First-principles data

With r2SCAN meta-GGA, we obtain for Sc$_3$RuPd$_2$Ga$_3$ [P$\bar{6}$2m, hexagonal] an interband imaginary permittivity ε″ at 0.5 eV of 52, an interband imaginary permittivity ε″ at 0.75 eV of 44, an interband imaginary permittivity ε″ at 1 eV of 37, an interband imaginary permittivity ε″ at 1.25 eV of 22, an interband imaginary permittivity ε″ at 1.5 eV of 18 and an interband imaginary permittivity ε″ at 2 eV of 16. With r2SCAN meta-GGA, we obtain for Mg3Pd2Cu [Cmmm] an interband imaginary permittivity ε″ at 3 eV of 7.1 and an interband imaginary permittivity ε″ at 5 eV of 3.4. With r2SCAN+rVV10, we obtain for BaSn$_3$As$_3$ [R$\bar{3}$, rhombohedral] an interband imaginary permittivity ε″ at 3 eV of 13 and an interband imaginary permittivity ε″ at 5 eV of 9.3. With r2SCAN meta-GGA, we obtain for Sr$_3$IrZn [Pmmn, orthorhombic] an interband imaginary permittivity ε″ at 3 eV of 9.3 and an interband imaginary permittivity ε″ at 5 eV of 2.7. With r2SCAN meta-GGA, we obtain for Pd$_{12}$CuSn$_3$ [P4/mmm, tetragonal] an interband imaginary permittivity ε″ at 0.5 eV of 88, an interband imaginary permittivity ε″ at 0.75 eV of 60, an interband imaginary permittivity ε″ at 1 eV of 42, an interband imaginary permittivity ε″ at 1.25 eV of 43, an interband imaginary permittivity ε″ at 1.5 eV of 41 and an interband imaginary permittivity ε″ at 2 eV of 24. With r2SCAN meta-GGA, we obtain for Ba$_3$Ag$_2$Zn$_9$ [Immm, orthorhombic] an interband imaginary permittivity ε″ at 0.5 eV of 87, an interband imaginary permittivity ε″ at 0.75 eV of 46, an interband imaginary permittivity ε″ at 1 eV of 28, an interband imaginary permittivity ε″ at 1.25 eV of 23, an interband imaginary permittivity ε″ at 1.5 eV of 18 and an interband imaginary permittivity ε″ at 2 eV of 14. Calculations on Ba$_2$Pd$_4$In$_3$Sb [P$\bar{4}$m2, tetragonal] with r2SCAN meta-GGA yield an interband imaginary permittivity ε″ at 0.5 eV of 67, an interband imaginary permittivity ε″ at 0.75 eV of 37, an interband imaginary permittivity ε″ at 1 eV of 34, an interband imaginary permittivity ε″ at 1.25 eV of 32, an interband imaginary permittivity ε″ at 1.5 eV of 28 and an interband imaginary permittivity ε″ at 2 eV of 10. With r2SCAN meta-GGA, we obtain for SrAu2Sn3 [C2/m] an interband imaginary permittivity ε″ at 0.5 eV of 62, an interband imaginary permittivity ε″ at 0.75 eV of 46, an interband imaginary permittivity ε″ at 1 eV of 34, an interband imaginary permittivity ε″ at 1.25 eV of 29, an interband imaginary permittivity ε″ at 1.5 eV of 24 and an interband imaginary permittivity ε″ at 2 eV of 19.